When CaMgCuS3 (P-62c) is calculated with WC (remark: doubtful: it includes the strain energy of another functional's geometry), the energy per atom referenced to the P-6 atomic arrangement is 29.23 meV/atom.
We ran revTPSS on Pd6Si2Ge (P3) (remark: doubtful: it includes the strain energy of another functional's geometry) and found that its energy per atom referenced to the P-6 atomic arrangement is 18.73 meV/atom.